Simulation summary

When an O atom (in a molecule with no bond to the surface; bonded to H and P; donating an H bond to O; one of 2 alike) of intact adsorbed BuPO3H2 on α-cristobalite SiO2(101) surface with 4.9 single silanol groups per nm² (adsorbed at a surface density of 0.61 × 10¹⁴ per cm²) is calculated with PBEsol ΔSCF on r2SCAN+rVV10 geometries (remark: its lab check passed, but had no case like this), the binding energy E_b of the oxygen 1s level with respect to the vacuum level of the surface without adsorbates (calibrated to one measured line) is 538.60 eV and the O 1s core-level shift with respect to the substrate line is 0.65 eV.
When a surface O atom (bonded to H, and to Si of the adsorbate; donating an H bond to O; 0.1 Å below the adsorbate-free surface's top heavy atom) beside reacted SiBr4 (split into Br3HOSi (with OH from the slab, with no bond to the surface) and Br (on Al)) on amorphous Al2O3 with 7.2 OH per nm² (coverage 0.90 per nm²) is calculated with r2SCAN ΔSCF on r2SCAN+rVV10 geometries (remark: its lab check passed, but had no case like this; one small patch, and a learned potential made the glass; the surface is metastable, as it has a lower form; other products may be lower), the binding energy E_b of the oxygen 1s level with respect to the vacuum level of the surface without adsorbates (calibrated to one measured line) is 537.09 eV, the O 1s core-level shift with respect to the substrate line is 1.06 eV, the initial-state component of the O 1s binding energy shift with respect to the substrate line is 0.67 eV and the final-state contribution to the O 1s core-level shift relative to the substrate peak is 0.39 eV.
We ran HSE06 ΔSCF on r2SCAN+rVV10 geometries on a surface O atom (bonded to 4 Hf; 2.8 Å below the adsorbate-free surface's top heavy atom) beside reacted acetic acid (split into C2H3O (on Hf and O) and OH (on Hf)) on bare monoclinic-phase HfO2 (001) substrate (adsorbed at a surface density of 0.95 × 10¹⁴ per cm²) (remark: its lab check passed, but had no case like this; the surface is metastable, as it has a lower form; other products may be lower) and found that its binding energy E_b of the oxygen 1s level with respect to the vacuum level of the surface without adsorbates (calibrated to one measured line) is 536.32 eV and its O 1s core-level shift with respect to the substrate line is 0.27 eV.